First-principles data

chalcopyrite CuGaTe2 in I-42d / PET-OMAD-S (machine-learned potential) / average volume per atom: 26.9 Å³ per atom
ordered Hf0.25Zr0.25Ti0.5O2 in Pm, monoclinic, uniaxially strained by +2% along [001] / PBEsol / average volume per atom: 18.7 Å³ per atom